First-principles data

free-standing (011) slab of polar orthorhombic (Pca21) HfO2 with 4 cation layers, polar axis c, bare / PBEsol on r²SCAN+rVV10 geometries (remark: not checked against measurements; it may have no barrier to the lower form; only metastable) / vacuum level on the side the polarization points toward minus that on the opposite side: -0.62 eV